Calculated properties

Crystal, Space group, System, Theory, Remark, Result
"Mg/Mo co-doped zinc-blende AlN (25% Mg and 8.33% Mo, as fractions of cation sites)", -, "σ = 0, single SQS configuration, Al32Mg12Mo4N48", r²SCAN+rVV10, -, average Bader charge of Al 2.48 e; average Bader charge of Mg 1.69 e; average Bader charge of Mo 2.25 e; average Bader charge of N -2.27 e
O vacancy with 2 added H atoms near the amorphous Al2O3/amorphous InGa3Zn2O8 interface, -, "a-Al2O3 side of interface 1, d = 1.2 Å", r²SCAN, one site in one model; includes a wider rearrangement of the stack; not checked against measurements, "binding energy of 2 H relative to free atoms (positive = bound), in charge state +1 before and after 4.23 eV; binding energy of 2 H relative to free atoms (positive = bound), in charge state 0 before and after 4.25 eV"
ZnO (wurtzite), -, "(0001)-oriented film, ε = +1% (biaxial), monodomain", GGA-PBEsol, "not checked against measurements; may be wrong, to judge by measurements", "piezoelectric charge constant d33,f of a clamped film, perpendicular to the film plane 6.96 pm/V"
Ir(cod) adsorbed on Si-terminated IrSi(011) (axes b < a < c), -, "cod: 1,5-cyclooctadiene", rev-vdW-DF2, -, shortest Ir–Si bond length between adsorbate and surface 2.33 Å; shortest bond from adsorbate Ir to surface Ir 2.77 Å; d_max(Ir-C) within the adsorbate 2.22 Å; longest carbon-carbon bond length in the adsorbate 1.54 Å
Ta(NH2)(HI)I2(ads) → Ta(NH2)I2(ads) + HI(ads) on ε-TaN(10-11) (N termination), -, -, rev-vdW-DF2, this method missed its lab check; the saddle is mainly another motion than the bond's breaking; further bonds break past the saddle, transition-state energy relative to the adsorbed reactant 0.07 eV
OH-terminated amorphous HfO2 (6.7 OH/nm²), -, "reaction O-H* + MoO2Cl2 → O-MoO2Cl* + HCl (first ligand exchange), surface supercell of 1.19 nm²", RPBE//r²SCAN+rVV10, not checked against measurements; one patch of a glass that a learned potential made, "adsorption energy before reaction, E(adsorbed) − E(separated) -0.06 eV; reaction energy ΔE, separated reactants → separated products, at the most favorable site found 0.06 eV"
amorphous In-Ga-Zn-O (In:Ga:Zn = 4:1:1), -, "H atom (neighbours In at 2.02 Å (which has 5 O), In at 2.14 Å (5 O), In at 2.30 Å (5 O); nearest O at 2.47 and 2.59 Å) at an O vacancy holding one H (charge +1; as H on metal; the missing O was bonded to 3 In and 1 Ga; nearest metals In at 2.2 Å, In at 2.2 Å, In at 2.3 Å, Ga at 2.4 Å and In at 3.1 Å)", LAK on r²SCAN geometries, "such values missed their lab check, which had only other elements; a learned potential made the glass", ²H NMR quadrupolar coupling parameter C_Q 0.025 MHz; EFG asymmetry parameter η 0.54
gas-phase dissociative electron attachment e⁻ + GeMe3(NSi2H6) → GeMe3⁻ + NSi2H6, -, -, PBE0-D3(BJ)//ωB97X-D3(BJ), not checked against measurements, thermochemical onset at 0 K 2.95 eV
regular network In-O bond near the interface of a-In2O3 with an a-HfO2 overlayer, -, "1.1 Å into the amorphous In2O3 from interface 2, total charge 0, reaction: In-O + H2 → In-H + H-O", r²SCAN+rVV10, one path at one site in one model; an end point may not be fully relaxed; not checked against measurements, forward reaction barrier 0.27 eV; reverse activation energy 0.66 eV; energy change of the reaction (products minus reactants) -0.39 eV
"aqueous conversion of [Co(H3SiO4)(OH)(H2O)4] (octahedral, quartet, ligand bound by 1 O, protonated at O ×3) to [Co(H3SiO4)(OH)(H2O)3] (trigonal bipyramidal, quartet, ligand bound by 1 O, protonated at O ×3)", -, "balanced by liquid water; ligand, in any protonation state: silicate", LC-ωPBE-D3(BJ)/SMD//B3LYP-D4 with no outer waters, not checked against measurements, standard Gibbs energy difference (products − reactants) at 25 °C -2.4 kJ/mol
"aqueous VO(OH)2-OVO(OH)2 + HCl reaction (V–O cleavage, V2O5 cluster model)", -, "3 more waters included explicitly, 1 mol dm⁻³ etchant with its components already associated, metal first takes up the new ligand", LC-ωPBE-D3(BJ)/SMD//B3LYP-D4, "this method missed its lab check; the change with temperature is unreliable; the metal has fewer neighbors than in many solids, so may react far more easily than its film; the metal may hold too few waters; ωB97M-V's barriers on metals are below measured ones; forms with a further bridge, which can be much lower, were left out", log10 of the reaction rate per bond in 1/s from the Eyring equation at 80 °C with the preassociated etchant complex at 1 M 3.4
YF3 (010), -, "reaction Y* + 3 F* + NH3(g) → Y vacancy + YF3(NH3)(g) at a top Y atom (originally bonded to 8 F), cell area 1.66 nm²", r²SCAN+rVV10, not checked against measurements, "overall reaction energy, normalised to the number of atoms removed 5.20 eV"
bcc W, -, "migration of the oxygen interstitial, path: the lowest for long-range travel", GGA-PBEsol, this method missed its lab check, "activation volume for migration (positive when the barrier increases with pressure) -0.5 Å^3; dE_m/dε for in-plane biaxial strain, (110) plane (ε > 0 in tension, min. over orientations) -151 meV/%; dE_m/dε for in-plane biaxial strain, (110) plane (ε > 0 in tension, max. over orientations) 57 meV/%; minimum strain derivative of the migration barrier over orientations, uniaxial stress along [100] (tensile strain positive) -120 meV/%; upper limit over orientations of the slope of hopping barrier versus tensile strain, uniaxial loading along [100] 67 meV/%"
TiZrPb2O6, "R3m, #160", molybdenum-on-titanium substitution, DD-RSH-CAM, less sure for a partly filled d or f shell, ε(2+/+) − Ev 2.20 eV; Ec − ε(2+/+) 2.19 eV
monoclinic (P21/c) Hf0.5Zr0.5O2 with Mg on 6.25% of the cation sites and compensating vacancies on 3.12% of the O sites, -, "clamped to the polar phase's (001) plane at -2% biaxial strain, in its own lowest orientation, one quasi-random Hf15Zr15Mg2O62 cell", r²SCAN, not checked against measurements, calculated band-gap energy (counting any defect levels) 4.3 eV
clean Cu(111) compared with amorphous SiO2 with an OH density of 4.1 nm⁻², -, "initial uptake of (cyclopentadienyl)tris(dimethylamido)hafnium after the inhibitor trimethoxy(propyl)silane (100 Pa; a full layer wherever it stays), precursor pressure of 10 Pa", transition-state theory on optB88-vdW//r²SCAN+rVV10 (no better than guessing on published processes), "r2SCAN+rVV10 missed its lab check on sticking probabilities; first steps on ideal surfaces, not a film's selectivity; one patch of a glass that a learned potential made; the slab has a lower form; this approach missed its lab check on selectivity; uptake on Cu(111) may be too high", log10 of the ratio of the uptake rate on Cu(111) to that on SiO2 at 150 °C -0.1; log10 of the ratio of the uptake rate on Cu(111) to that on SiO2 at 250 °C 29.6; log10 of the ratio of the uptake rate on Cu(111) to that on SiO2 at 350 °C 25.2
parallel bilayer of GaSe-type AlS on H-MoTe2 in AbA BccB stacking, -, "stacking sequence read from the bottom up, capital letters denote anions, lattice-matched by strain", HSE06 on r²SCAN+rVV10 geometries, not checked against measurements, valence band maximum at the K point with respect to the top-surface vacuum level -5.163 eV; fraction of the VBM state localized on layer 1 from the bottom 100 %; fraction of the VBM state localized on layer 2 from the bottom 0.00 %; CB edge position (M point) vs. top vacuum level -3.962 eV; fraction of the CBM probability density in layer 1 from the bottom 2 %; fraction of the CBM probability density in layer 2 from the bottom 98 %
zinc-blende AlP, -, "titanium-on-aluminum substitution, q = +1, without phonon-carrier scattering", PBEsol (partly with r²SCAN force constants) + T-matrix and Boltzmann transport, the same calculation in r2SCAN missed its lab check on dopants that give free carriers; the defect's scattering is probably a little low, defect concentration at which κ_latt(300 K) is 10% below its defect-free value 1e+19 cm⁻³; defect concentration at which κ_latt(300 K) is 50% below its defect-free value 1.6e+20 cm⁻³
(2×1)-reconstructed Si(100) surface with each dimer atom capped by one H, -, "O atom (in C5H3F6O2; bonded to H and C; donating an H bond to O) of reacted hexafluoroacetylacetone (enol) (turned into C5H3F6O2 (with H from the slab, on Si)), adsorption density 0.85 nm⁻²", r²SCAN ΔSCF on r²SCAN+rVV10 geometries, "its lab check passed, but had no case like this; other products may be lower", O 1s XPS binding energy referred to the vacuum level of the surface before adsorption and calibrated to a single measured peak 538.13 eV
LaPdAs, P63/mmc, r2SCAN structure, HSE06 + Boltzmann transport with a constant mean free path, "not checked against measurements; its Fermi surface is small, so slight doping could change this greatly", "orbital magnetoresistance with the field perpendicular to the current (three-axis average, field × mean free path = 100 T nm) 2.5 %; orbital magnetoresistance with the field perpendicular to the current (three-axis average, field × mean free path = 1000 T nm) 160 %; orbital LMR at B × MFP = 100 T nm (mean of three axes) 0.055 %; orbital LMR at B × MFP = 1000 T nm (mean of three axes) 0.95 %"
rutile GeO2, P42/mnm, "Zn on Ge's site, in its lowest form at each charge", HSE, not checked against measurements, ε(0/-) − Ev 0.45 eV; pressure derivative of the (0/-1) level position above the valence-band maximum -18 meV/GPa; pressure coefficient of the depth of the (0/-1) charge transition level below the conduction band edge 71 meV/GPa
Si3N4, "P6_3/m, #176", "β-Si3N4-type phase, tensile loading in the [0001] direction, all other stresses zero", r²SCAN, -, frequency of the softest non-translational phonon mode in a small supercell under 20% tensile strain (negative values denote imaginary modes) 4.36 THz
hexagonal La2O3, -, "rhodium-on-lanthanum substitution, under the most favourable growth conditions for the dopant, Δμ_Rh = 0 eV and Δμ_La = -6.43 eV relative to the elemental phases", r²SCAN with HSE06 band edges, not checked against measurements, defect formation energy at the valence band maximum (q = +5) -3.25 eV; defect formation energy at the valence band maximum (q = +4) -1.79 eV; defect formation energy at the valence band maximum (q = +3) -1.97 eV; defect formation energy at the valence band maximum (q = +2) -0.91 eV; defect formation energy at the valence band maximum (q = +1) 0.57 eV; defect formation energy at the valence band maximum (q = 0) 2.09 eV
pristine (100) surface of TiN, -, "reaction PhSH → SH* + C6H5* (PhSH = benzenethiol), supercell area of 1.16 nm²", rev-vdW-DF2//r²SCAN+rVV10, r2SCAN+rVV10 missed its lab check on barriers, activation barrier relative to the adsorbed state 0.79 eV; transition-state energy relative to the separated reactants -0.24 eV